First-principles data

| Compound | Symmetry | Method | Result |
|---|---|---|---|
| Pd4Cu2Zn3 | P-3m1 | r2SCAN meta-GGA | interband ε2 (3 eV) 7.9; interband ε2 (5 eV) 5.2 |
| Ti3Rh2IrGa3 | P-62m | r2SCAN meta-GGA | interband ε2 (3 eV) 20; interband ε2 (5 eV) 12 |
| Sr2IrCuGa4 | Amm2 | r2SCAN meta-GGA | interband ε2 (0.5 eV) 64; interband ε2 (0.75 eV) 57; interband ε2 (1 eV) 34; interband ε2 (1.25 eV) 25; interband ε2 (1.5 eV) 20; interband ε2 (2 eV) 11 |
| Ba5SnGe2 | I4/mcm | r2SCAN meta-GGA | interband ε2 (3 eV) 10; interband ε2 (5 eV) 5.3 |
| Sr₂LaCu₆ | P6/mmm | r2SCAN meta-GGA | interband ε2 (3 eV) 8.6; interband ε2 (5 eV) 3.2 |
| WC-type CrC | - | r2SCAN meta-GGA | interband ε2 (0.5 eV) 7.8; interband ε2 (0.75 eV) 16; interband ε2 (1 eV) 26; interband ε2 (1.25 eV) 27; interband ε2 (1.5 eV) 28; interband ε2 (2 eV) 36 |
| Nb₂RhPt₆ | C2/m | r2SCAN meta-GGA | interband ε2 (3 eV) 28; interband ε2 (5 eV) 8.7 |
| Zr8Rh3Cu | P4/mmm | r2SCAN meta-GGA | interband ε2 (0.5 eV) 90; interband ε2 (0.75 eV) 59; interband ε2 (1 eV) 41; interband ε2 (1.25 eV) 30; interband ε2 (1.5 eV) 27; interband ε2 (2 eV) 27 |
| Fe₄IrGa | P4/mmm | r2SCAN meta-GGA | interband ε2 (0.5 eV) 63; interband ε2 (0.75 eV) 35; interband ε2 (1 eV) 34; interband ε2 (1.25 eV) 32; interband ε2 (1.5 eV) 28; interband ε2 (2 eV) 23 |
| Mg15Al | P-6m2 | r2SCAN meta-GGA | interband ε2 (3 eV) 2.5; interband ε2 (5 eV) 0.45 |
| ScMgPt5Si2 | P4/mmm | r2SCAN meta-GGA | interband ε2 (0.5 eV) 54; interband ε2 (0.75 eV) 55; interband ε2 (1 eV) 45; interband ε2 (1.25 eV) 45; interband ε2 (1.5 eV) 43; interband ε2 (2 eV) 26 |
| Y2RuGaC | P4/mmm | r2SCAN meta-GGA | interband ε2 (3 eV) 12; interband ε2 (5 eV) 6.2 |